Simulation summary

## F adatom on clean Cu(100), adsorbate loading of 0.99 per nm²
vdW-DF2 results
shortest bond from adsorbate F to surface Cu: 2.01 Å